Calculated properties

crystal; symmetry; case; functional; computed Eg^dir [eV]
HfGe4SiN8; C2/m, No. 12; -1.5% uniaxial deformation along [001]; HSE06@PBE; 2.251